Calculated properties

Task: estimate the ωB97M-V//r2SCAN+rVV10 result for the reaction [C5H15N2Si]* + Ru(tmm)(CO)3 → [C5H15N2Si]Ru(tmm)(CO)2* + CO (Ru(tmm)(CO)3 = tricarbonyl(trimethylenemethane)ruthenium) at a full inhibitor layer of tris(dimethylamino)(methyl)silane (bound by SiMe(NMe2)3 + H* → SiC5H15N2* + C2H7N; 0.7 per nm²) on methylated a-SiO2 representing SiOCH, with surface densities of 2.8 nm⁻² for Si-CH3 and 1.4 nm⁻² for OH (slab cell with a surface area of 1.45 nm²) (remark: not checked against measurements; an unconfirmed saddle; one patch of a glass that a learned potential made; the slab may have a lower form).
Answer: transition-state energy (relative to the separated reactants) 1.34 eV and activation barrier (from the adsorbed state) 1.93 eV

Q: What does r2SCAN on HSE06 geometries give for the H–Ge complex (H_i–Ge_Al) in α-alumina (charge +1, spin 1/2, about C1 symmetry, nucleus: Ge with 5 O at 1.82 to 2.14 Å, part of the defect and with the most spin) (remark: this charge is never the stable one; the isotropic part lacks core polarization)?
A: The isotropic ⁷³Ge hyperfine coupling a is -1376 MHz and the axial ⁷³Ge hyperfine coupling b (A∥ = a + 2b) is -7.91 MHz.

Task: estimate the optB88-vdW//rev-vdW-DF2 result for CH3CNHCH2 adsorbed on Ru(10-15) (remark: the same calculation in rev-vdW-DF2 missed its lab check).
Answer: formation energy (against CH4(g), NH3(g) and H2(g)) 1.81 eV

Q: What does r2SCAN meta-GGA give for B-doped layered hexagonal GaN (16.7% of cation sites, layers held flat) (in-plane cell vectors of the wurtzite phase's (0001) plane scaled by -2% biaxial strain, one special quasi-random Ga40B8N48 cell) (remark: not checked against measurements)?
A: The lattice constant a is 3.015 Å and the lattice constant c is 5.877 Å.

Task: estimate the DD-PBE0 on HSE06 geometries result for P on Si's site next to a vacancy of C in 4H-SiC (P63mc) (4H polytype, charge +2, spin 1/2, on the quasi-cubic site of C and the quasi-cubic site of Si, about C3v symmetry, nucleus: Si with 4 C at 1.88 to 1.89 Å, 4.43 Å from the atom with the most spin, mean of 3 alike) (remark: the isotropic part lacks core polarization).
Answer: isotropic ²⁹Si hyperfine coupling a -6.30 MHz and axial ²⁹Si hyperfine coupling b (A∥ = a + 2b) -0.31 MHz

Q: What does ωB97M-V/SMD//B3LYP-D4 with no outer waters give for the aqueous equilibrium [FeCl2(H2O)4] + Cl⁻ ⇌ [FeCl3(H2O)2]⁻ + 2 H2O (remark: this method missed its lab check; the method's mean absolute error on like measurements is 8.1 log units)?
A: The log10 of the binding constant at 25 °C is 7.0 and the standard Gibbs energy of reaction at 25 °C is -40.2 kJ/mol.

Task: estimate the PBE0-D3(BJ)//ωB97X-D3(BJ) result for the gas-phase dissociative electron attachment e⁻ + GaMe(OSiH3) → Ga(OSiH3) + CH3⁻ (remark: not checked against measurements).
Answer: thermochemical threshold energy at 0 K 0.91 eV

Q: What does HSE06-D3//r2SCAN+rVV10 give for GaMe3 adsorbed on bare hexagonal La2O3(0001) (coverage 0.83 per nm², intact) (remark: not checked against measurements)?
A: The adsorption energy (negative if bound) is -2.07 eV.

Q: What does rev-vdW-DF2 give for Cu(iPr-amd) adsorbed on Cu(111) (iPr-amd: N,N'-diisopropylacetamidinate)?
A: The zero-point energy change on adsorption is 0.03 eV, the net Bader charge on the adsorbate is -0.15 e, the work function change on adsorption (one adsorbate per 1.41 nm²) is -0.93 eV and the highest harmonic wavenumber of the adsorbate is 3078 cm-1.

Task: estimate the r2SCAN+rVV10 result for a freestanding (001)-oriented Hf0.5Zr0.5O2 thin film 6 cation layers thick, cut from the ferroelectric orthorhombic Pca2_1 phase (polar axis c, Hf and Zr in alternate planes, at +1.5% biaxial strain, bare, faces named by its polarization as cut) (remark: not checked against measurements; the film left that phase as it relaxed, and what it became depends on the search).
Answer: mean bond length of O bound to 2 cations (at the polarization's negative face) 1.97 Å, mean Bader charge of O bound to 2 cations (at the polarization's negative face) -1.21 e, mean bond length of O bound to 4 cations (at the polarization's negative face) 2.24 Å and mean Bader charge of O bound to 4 cations (at the polarization's negative face) -1.38 e

Q: What does rev-vdW-DF2 give for CH3C(CH3)CH3* → CH3C(CH2)CH3* + H* on the N-terminated ε-TaN(10-11) surface (remark: this method missed its lab check)?
A: The activation barrier from the adsorbed reactant is 0.11 eV.

Q: What does r2SCAN+rVV10 on rev-vdW-DF2 geometries give for an ordered monolayer of the phosphonic acid C4H11O3P (R-PO(OH)2 → RPO3* + H2, R = butyl) on clean W(110) single-crystal surface (grafting density 3.54 molecules/nm², 1 per simulation cell) (remark: this kind of calculation missed its lab check; such changes were mostly too negative)?
A: The change in work function on coating is -1.62 eV.